At the r²SCAN level, the half-Heusler lithium zinc nitride (331) surface (remark: may be polar) shows a surface energy of 1.17 J/m².
According to HSE, Ca1 N2 Zn2 (space group P-3m1) has a cell volume per atom of 12.3 Å3/atom.
At the r²SCAN level, Ga3 Mn1 Nb11 O36 W1 (space group P1) (remark: the magnetic order is undecided) shows a net spin moment of 0.10 μ_B/atom.
At the HSE level, a neutral O monovacancy in B8 Ce1 In4 O24 Sc3 (space group R-3) shows a ΔM_tot per vacancy of 0.00 μB.